Calculated properties

crystal & space group & method & theoretical electronic band gap [eV] \\
\hline
Mg2Zn3S2Te3 & R3m & LDA & 0.69 \\
In7PAs4Sb2 & R3m & r2SCAN & 0.00 \\